| Crystal | Case | Functional | Remark | Vertical charge transition level above the VBM of amorphous HfO2 (charge -1 → 0) [eV] | Reorganisation energy released in charge state 0 after vertical charge transition from -1 [eV] | 1D configuration coordinate offset ΔQ, charge states 0/-1 [amu^½ Å] |
|---|---|---|---|---|---|---|
| regular Hf atom (as a self-trapping site) near the interface of amorphous HfO2 on amorphous SiO2 | 1.7 Å from interface 1 in a-HfO2, coordinated by 6 O | HSE06 hybrid DFT | one site in one model; the glass itself may hold the carrier; this method missed its lab check; includes rebonding | 3.73 | 1.39 | 16.6 |